Simulation summary

Compound, Symmetry, Method, Site moments (Ni) [μB]
Fe4Ni3, P6/mmm, r2SCAN, 0.76